orthorhombic Cr2Ca3Sr2O7 (1 0 1) surface (Immm) | r2SCAN (remark: may be polar) | E_surf: 1.24 J m-2
cubic WScBaKO6 (1 1 0) surface (F-43m) | PBEsol | E_surf: 1.13 J m-2
cubic Ga2ReW3C (3 1 1) surface (Fd-3m) | PBEsol | E_surf: 2.20 J m-2
β-Ta (1 0 0) surface (P4_2/mnm) | r2SCAN | E_surf: 2.85 J m-2; vs observed: Ta (bcc, Im-3m): mean surface energy = 2.8 J/m²
Ta2Sb3Se2S2 (P-1), (001) surface | r2SCAN+D4 | E_surf: 0.15 J m-2
orthorhombic Sn4RhSm4 (0 1 1) surface (Pnma) | r2SCAN | E_surf: 1.02 J m-2
alpha-W2C (01-11) surface (P-3m1) | r2SCAN | E_surf: 1.81 J m-2
Hf4Ga3 (I-43d), (332) surface | r2SCAN | E_surf: 2.04 J m-2
monoclinic AuBi5Ag6Cs12Cl36 (1 0 0) surface (C2/m) | r2SCAN | E_surf: 0.17 J m-2
tetragonal Al2TaSi (1 1 1) surface (I4/mmm) | r2SCAN | E_surf: 1.16 J m-2
triclinic In4Cd7CuAg4Se15At (1 0 0) surface (P1) | r2SCAN | E_surf: 0.36 J m-2
Mg3Zn8InTe12 (P1), (010) surface | r2SCAN | E_surf: 0.35 J m-2
cubic NiScLiGe (1 1 1) surface (F-43m), NM calculation | r2SCAN+rVV10 (remark: may be polar) | E_surf: 1.59 J m-2
triclinic TcMo16Zn7O56 (0 1 0) surface (P1) | r2SCAN (remark: may be polar) | E_surf: 0.18 J m-2
Sr2BeMnO5 (Imma), (010) surface | r2SCAN | E_surf: 0.45 J m-2
monoclinic Ga8YLa7O24 (1 0 -1) surface (Pm) | r2SCAN | E_surf: 1.34 J m-2
cubic Ir7Re (1 1 0) surface (Fm-3m) | r2SCAN | E_surf: 3.08 J m-2
tetragonal CdMgAgTlSe4 (1 0 2) surface (I-4) | r2SCAN | E_surf: 0.37 J m-2
anti-K2NiF4-type Sr4P2O (0 0 1) surface | r2SCAN | E_surf: 0.62 J m-2
orthorhombic Ti2Zr3Si3 (1 0 1) surface (Fmm2) | r2SCAN | E_surf: 1.90 J m-2
monoclinic WTa2N5 (1 0 1) surface (C2/m) | r2SCAN | E_surf: 1.25 J m-2
Zn35SnTe36 (P3m1), (11-20) surface | r2SCAN+rVV10 | E_surf: 0.38 J m-2
orthorhombic MgTe2O5 (0 2 1) surface (Pbcn) | r2SCAN | E_surf: 0.50 J m-2
monoclinic Ga7Co8Y9 (1 0 2) surface (Pm) | r2SCAN | E_surf: 1.09 J m-2